Simulation summary

When the initial uptake of MoOCl4 after the inhibitor butanal (100 Pa; a layer with a one-molecule gap in each cell wherever it stays) on bare W(110) versus amorphous SiO2 with 4.1 OH per nm² (precursor at 10 Pa) is calculated with transition-state theory on optB88-vdW//r²SCAN+rVV10 (no better than guessing on published processes) (remark: r2SCAN+rVV10 missed its lab check on sticking probabilities; first steps on ideal surfaces, not a film's selectivity; one patch of a glass that a learned potential made; the slab has a lower form; this approach missed its lab check on selectivity; uptake on W(110) may be too high), the log10 of the relative uptake rate on W(110) versus SiO₂ at 250 °C is 1.1, the log10 of the relative uptake rate on W(110) versus SiO₂ at 400 °C is 1.9 and the log10 of the relative uptake rate on W(110) versus SiO₂ at 550 °C is 2.4.